{"compound": "Ga5In2Sb7", "space_group": "Cm", "method": "LC-ωPBE+SOC", "calculated widest gap near the Fermi level [eV]": 4.444, "calculated gap between filled and empty levels [eV]": 4.444}
{"compound": "Pd2SbSr", "space_group": "Pnma", "method": "HISS+SOC", "calculated band gap [eV]": 0.0}
{"compound": "MnNi2Pd", "space_group": "P4/mmm", "system": "neutral V_Mn center, simulation box of 32 atoms", "method": "r2SCAN", "density of states within about 0.4 eV of the Fermi level [states/eV per atom]": 0.734, "spin polarisation near the Fermi level [%]": -52.05, "net spin moment of the cell [μB]": 40.16, "largest spin moment on one atom [μB]": 3.932}
{"compound": "SrZn", "space_group": "Pnma", "system": "(001)-oriented surface, 6.2 Å slab", "method": "optB88-vdW", "remark": "doubtful: it includes the strain energy of another functional's geometry", "surface energy [J/m2]": 0.6}